First-principles data

At the r2SCAN+rVV10 level, AcBi2 [Cmce, orthorhombic] shows a K0 of 50 GPa. At the r2SCAN level, the (40-41) surface of TlBa6Zr6TaO21 [R-3] shows a surface energy per unit area of 1.37 J/m2. According to r2SCAN+rVV10, Ruddlesden-Popper barium orthostannate (temperature: 300) has a c-axis κ_lat at 300 K from first-principles Boltzmann transport (r²SCAN) of 5.41 W/(m K). At the r2SCAN+rVV10 level, RbInP [C2/m, monoclinic] shows a formation energy per atom of -0.51 eV atom⁻¹. According to r2SCAN, from the optical spectrum, Sm11Rh4Hg9 [Cmmm, orthorhombic] has a Drude plasma frequency of 2.61 eV. According to r2SCAN, GdAgTi2O6 [Pmn21, orthorhombic] has a volume of 11.4 Å3/atom. At the HSE06 level, AcTa7O19 [P1, triclinic] shows a magnetization M of 0.00 μB/atom. At the r2SCAN+rVV10 level, SiSF8 [P1, triclinic] shows a volume of 13.3 Å3/atom. According to Boltzmann equation in PET-MAD, on a structure that the potential relaxed and DFT didn't, Zn2GeP2Se [I-4m2, tetragonal] (temperature: 300) has a MLIP-BTE fraction of phonon thermal conductivity arising from intermode tunneling at 300 K of 0.33 %, a four-phonon scattering fraction for heat-carrying phonons at 300 K (BTE, MLIP) of 13.2 %, a Λ50 at 300 K (phonon BTE, MLIP) of 253.7 nm, a lattice thermal conductivity along the a axis at 300 K from the Boltzmann transport equation with a machine learning interatomic potential of 26.36 W/(m K), a MLIP-based phonon thermal conductivity in the b direction at 300 K from Boltzmann transport theory of 26.36 W/(m K) and a lattice thermal conductivity κL in the c direction at 300 K from the phonon BTE with a machine learning interatomic potential of 16.37 W/(m K). At the r2SCAN level, MgGeSe3 [Pm, monoclinic] shows a formation energy per atom of -0.73 eV atom⁻¹. At the r2SCAN+rVV10 level, Li12Mg4Pd5Ge5Te3 [R3m] shows a shear modulus μ of 28 GPa and a modulus of elasticity in tension of 71 GPa. At the HSE06 level, Al6WO12 [P-1, triclinic] shows a computed energy gap including spin-orbit interaction of 3.54 eV, a crystallographic density Dx of 4.77 g/cm3 and a formation energy ΔEcp relative to the most competing phases of 50 meV/atom.